rev-vdW-DF2//r2SCAN+rVV10 run on Hf(MeCp)2Me(OMe) adsorbed on amorphous Si2N2O with 1.7 NH2, 3.4 OH and 3.4 NH per nm², coverage 0.85 per nm², intact (remark: not checked against measurements; one small patch, and a learned potential made the glass; the surface is metastable, as it has a lower form) finished: adsorption energy (negative if bound) = -1.01 eV
rev-vdW-DF2//r2SCAN+rVV10 run on Mo(NtBu)2(NMe2)2 adsorbed on β-Si3N4(0001) with 6.0 F and 6.0 NH per nm², non-dissociative adsorption, θ = 0.67 nm⁻² (remark: not checked against measurements) finished: adsorption energy (negative if bound) = -0.60 eV
r2SCAN+rVV10 run on SF6 on the fully Si–CH3 terminated Si(111) surface, non-dissociative adsorption, θ = 0.87 nm⁻² (remark: not checked against measurements) finished: adsorption energy (negative if bound) = -0.19 eV
HSE06-D3//r2SCAN+rVV10 run on SiMe3(OH) adsorbed on Si0.5Ge0.5(100)-(2×1), with one H on each dimer atom, non-dissociative adsorption, θ = 0.82 nm⁻² (remark: not checked against measurements; one random arrangement of the alloy) finished: adsorption energy (negative if bound) = -0.50 eV
RPBE-D3//r2SCAN+rVV10 run on (benzene)(1,3-cyclohexadiene)ruthenium adsorbed on amorphous HfO2 with 6.7 OH per nm², coverage 0.84 per nm², intact (remark: not checked against measurements; one small patch, and a learned potential made the glass) finished: adsorption energy (negative if bound) = -1.30 eV
rev-vdW-DF2 run on cyclic CH(CH3)CH2CH2CH2CH2 adsorbed on the Ru(0001) surface (remark: this method missed its lab check) finished: adsorption energy E_ads (negative = bound) = -0.77 eV, formation energy ΔE_f with respect to gaseous CH4 and H2 = 3.23 eV
r2SCAN+rVV10 run on adsorbed CF4 on bare Ta(110), non-dissociative adsorption, θ = 0.81 nm⁻² (remark: this method missed its lab check; the program warned about an electronic state) finished: adsorption energy (negative if bound) = -0.18 eV
RPBE-D3//r2SCAN+rVV10 run on AlEt3 adsorbed on α-cristobalite SiO2(101) with 4.9 single silanols per nm², non-dissociative adsorption, θ = 0.61 nm⁻² (remark: the same calculation in r2SCAN+rVV10 missed its lab check; counts from the monomer, though the vapour can be largely dimers) finished: adsorption energy (negative if bound) = -1.08 eV
HSE06-D3//r2SCAN+rVV10 run on SiH3(NMe2) adsorbed on bare bixbyite Y2O3(111), non-dissociative adsorption, θ = 0.52 nm⁻² (remark: not checked against measurements) finished: adsorption energy (negative if bound) = -2.00 eV
RPBE//rev-vdW-DF2 run on N2 on NH/Rh(111) at a precoverage of 4.0 NH/nm², lateral cell area: 1.01 nm² (remark: the same calculation in rev-vdW-DF2 missed its lab check on clean surfaces) finished: adsorption energy E_ads (negative = bound) = -0.09 eV, change in adsorbate binding energy from the clean surface (positive = weakened, negative = strengthened) = 0.12 eV
RPBE-D3//r2SCAN+rVV10 run on CH3 adsorbed on a bare anatase TiO2(101) slab, non-dissociative adsorption, θ = 0.86 nm⁻² (remark: not checked against measurements; a self-trapped state could be lower; the gap nearly closes, so it's sensitive to the cell and method) finished: adsorption energy (negative if bound) = -1.33 eV
rev-vdW-DF2//r2SCAN+rVV10 run on TiCl4 on fluorinated wurtzite ZnO(10-10) with 11.9 F/nm², non-dissociative adsorption, θ = 0.75 nm⁻² (remark: not checked against measurements; partly dissociated, with a bond stretched by over 18%; the surface is metastable, as it has a lower form; at best metastable, as a reacted form is lower in r2SCAN+rVV10; a bond of the surface opens) finished: adsorption energy (negative if bound) = -1.03 eV
r2SCAN+rVV10//rev-vdW-DF2 run on O2 adsorbed on Ir(111) precovered with 5.8 O per nm², 1.03 nm² cell (remark: the same calculation in rev-vdW-DF2 missed its lab check on clean surfaces) finished: adsorption energy E_ads (negative = bound) = -1.30 eV, change in adsorbate binding energy from the clean surface (positive = weakened, negative = strengthened) = 0.24 eV
vdW-DF2 run on HfI4 adsorbed on W(110)-(2×1)-O with 0.5 ML O in threefold hollows, non-dissociative adsorption, θ = 0.88 nm⁻² (remark: not checked against measurements) finished: adsorption energy (negative if bound) = -1.67 eV
HSE06-D3//r2SCAN+rVV10 run on HCl adsorbed on fluorinated bixbyite In2O3(111) with 10.1 F per nm², non-dissociative adsorption, θ = 0.56 nm⁻² (remark: not checked against measurements; one of several forms of this termination; at best metastable, as a reacted form is lower in r2SCAN+rVV10) finished: adsorption energy (negative if bound) = -0.41 eV
r2SCAN+rVV10//rev-vdW-DF2 run on adsorbed SiH3CH3 on the Si-terminated (011) facet of IrSi (axes chosen so that b < a < c) (remark: the same calculation in rev-vdW-DF2 missed its lab check) finished: adsorption energy E_ads (negative = bound) = -0.49 eV, formation energy relative to CH4(g), SiH4(g) and H2(g) = -0.23 eV
optB88-vdW//rev-vdW-DF2 run on Si2H6 on the (110) surface of molybdenum precovered with 10.7 silicon atoms per nm², lateral cell area: 1.12 nm² (remark: the same calculation in rev-vdW-DF2 missed its lab check on clean surfaces) finished: adsorption energy E_ads (negative = bound) = -0.47 eV
RPBE-D3//r2SCAN+rVV10 run on adsorbed SiF4 on an unsupported WSe2 monolayer, non-dissociative adsorption, θ = 0.66 nm⁻² (remark: not checked against measurements) finished: adsorption energy (negative if bound) = -0.25 eV
HSE06-D3//r2SCAN+rVV10 run on HNEtMe adsorbed on hydroxylated monoclinic ZrO2(-111), with 4.5 bridging OH per nm², non-dissociative adsorption, θ = 0.75 nm⁻² (remark: not checked against measurements) finished: adsorption energy (negative if bound) = -1.40 eV
r2SCAN+rVV10//rev-vdW-DF2 run on Al(C2H5)3 adsorbed on Al-terminated θ-CuAl2(001) precovered with 1.1 dmap per nm², 1.83 nm² cell, dmap: 1-dimethylamino-2-propoxide (remark: the same calculation in rev-vdW-DF2 missed its lab check on clean surfaces; it may split as it lands) finished: adsorption energy E_ads (negative = bound) = -1.30 eV
RPBE//rev-vdW-DF2 run on Co(EtCp)2 adsorbed on Al/Co-terminated CoAl(110) (remark: the same calculation in rev-vdW-DF2 missed its lab check) finished: adsorption energy E_ads (negative = bound) = 0.12 eV, formation energy relative to Co(s), CH4(g) and H2(g) = 16.68 eV
RPBE-D3//r2SCAN+rVV10 run on EtOH adsorbed on bare α-Al2O3(0001), non-dissociative adsorption, θ = 0.73 nm⁻² finished: adsorption energy (negative if bound) = -1.53 eV
optB88-vdW//rev-vdW-DF2 run on atomic Cl adsorbed on Mo/N-terminated β-Mo2N(001) (remark: the same calculation in rev-vdW-DF2 missed its lab check) finished: adsorption energy E_ads (negative = bound) = -4.22 eV, formation energy ΔE_f with respect to gaseous HCl and H2 = -2.02 eV
r2SCAN+rVV10//rev-vdW-DF2 run on NbH3Cp2 adsorbed on Si-terminated NbSi2(10-12) precovered with 4.9 I per nm², lateral cell area: 2.05 nm² (remark: the same calculation in rev-vdW-DF2 missed its lab check on clean surfaces; the surface itself rearranges) finished: adsorption energy E_ads (negative = bound) = -1.19 eV, change in adsorbate binding energy from the clean surface (positive = weakened, negative = strengthened) = 0.45 eV
r2SCAN+rVV10 run on HCl on the bare NiAl(110) surface, non-dissociative adsorption, θ = 1.08 nm⁻² (remark: this method missed its lab check) finished: adsorption energy (negative if bound) = -0.24 eV
RPBE-D3//r2SCAN+rVV10 run on atomic chlorine adsorbate on unpassivated GaN(10-10), adsorbate surface density 1.01 × 10¹⁸ m⁻² (remark: not checked against measurements) finished: adsorption energy (negative if bound) = -2.62 eV, ΔE_ads relative to ½ Cl2(g) = -1.33 eV
HSE06-D3//r2SCAN+rVV10 run on SiH3Cl adsorbed on a free monolayer of MoS2, coverage 0.72 per nm², intact (remark: not checked against measurements) finished: adsorption energy (negative if bound) = -0.43 eV
rev-vdW-DF2//r2SCAN+rVV10 run on SiH2(NHtBu)2 adsorbed on Ge(100)-(2×1), with one Cl on each dimer atom, non-dissociative adsorption, θ = 0.39 nm⁻² (remark: not checked against measurements) finished: adsorption energy (negative if bound) = -0.45 eV
r2SCAN+rVV10//rev-vdW-DF2 run on HN(CH3)2 on Cu(111) (remark: the same calculation in rev-vdW-DF2 missed its lab check) finished: adsorption energy E_ads (negative = bound) = -1.07 eV, formation energy relative to CH4(g), NH3(g) and H2(g) = 1.04 eV
HSE06-D3//r2SCAN+rVV10 run on ZrCl4 on OH-terminated hexagonal La2O3(0001) with 10.0 OH per square nanometre, non-dissociative adsorption, θ = 0.83 nm⁻² (remark: not checked against measurements; one of several forms of this termination; the surface is metastable, as it has a lower form; a bond of the surface opens) finished: adsorption energy (negative if bound) = -4.26 eV
vdW-DF2 run on NH3 on pristine TiN(111) with an outermost Ti layer, non-dissociative adsorption, θ = 1.08 nm⁻² (remark: the same calculation in r2SCAN+rVV10 missed its lab check) finished: adsorption energy (negative if bound) = -0.96 eV
ωB97M-V//r2SCAN+rVV10 run on Hf(OMe)4 adsorbed on bare α-MoO3(010), coverage 0.77 per nm², intact (remark: not checked against measurements; counts from the monomer, though the vapour can be largely dimers) finished: adsorption energy (negative if bound) = -0.46 eV